Calculated properties

Formula; Symmetry; System; Theory; Paramagnetic DMFT band gap [eV]; DMFT mass renormalization; Sommerfeld parameter γ per f.u. in dynamical mean-field theory (DMFT) [mJ/(mol K²)]; Largest persistent on-site moment along one axis in the paramagnetic DMFT solution [Bohr magnetons]; Largest equal-time local moment ⟨m_z²⟩^(1/2) from dynamical mean-field theory (DMFT) [Bohr magnetons]
YFeI; P-3m1; double counting: following, kelvin: 600; PBEsol+DMFT at 600 K, paramagnetic; 0.0; 1.9; 14.0; 0.7; 1.92
RaVHO2; Cmcm; double counting: following, kelvin: 600; PBEsol+DMFT at 600 K, paramagnetic; 0.0; 3.1; 23.8; 1.2; 1.93